DFT results

intermetallic WAg in Pm-3m (at 8 GPa) was studied in MACE-MPA-0 (machine-learned potential) (remark: without LO-TO splitting), where its top zone-centre optical mode equals 169 cm^-1.
Within PBE+rVV10L, PbS2O5 in P21/c is found to have a hole effective mass (harmonic mean over directions) of 1.563 m_0.
Within HSE06@PBE, an ultrathin sheet of SSeW is found to have an ionization potential (IP) of 5.56 eV.
GeSi2Sn in P-4m2 (+2% biaxial strain in the (001) plane, other dimensions held) was studied in DFT-LDA (remark: doubtful: the gap is so narrow that the bands may be crossed or inverted), where its theoretical minimum direct band gap equals 0.085 eV.
Within DFT-LDA, GeO4Si in C2221 (+1% biaxial strain in the (010) plane) is found to have an E_strain of 0.395 meV atom⁻¹ and an average in-plane normal stress (+ tensile, − compressive) of 0.472 GPa.
Sc6InN7 in Immm (-1.5% uniaxial strain along [010]) was studied in PET-MAD-S 1.6 (machine-learned potential), where its E_strain equals 3.070 meV atom⁻¹ and its tension-positive uniaxial stress equals -5.691 GPa.
FeNiTe2 in P-3m1 was studied in DFT (PBEsol), where its a equals 3.891 angstrom, its lattice parameter c equals 5.213 angstrom, its ρ_calc equals 8.982 g/cm3, its ⟨dNN⟩ equals 2.576 angstrom, its shortest Ni–neighbor distance in the first coordination shell equals 2.607 angstrom and its maximum distance from Ni to its first-shell neighbors equals 2.630 angstrom.
NaCl-type GaP was studied in DFT (PBE), where its ρ_calc equals 4.870 g/cm3, its ⟨dNN⟩ equals 2.580 angstrom, its a equals 5.159 angstrom and its minimum distance from Ga to any other atom equals 2.580 angstrom. As measured, GaP (F-43m) has a density of 4.13 g/cm³ (theoretical density).